Computed values

| Compound | Symmetry | Method | Calculated energy band gap [eV] |
|---|---|---|---|
| Ca2O4Si | P4/mmm | DD-r²SCANH | 6.81 |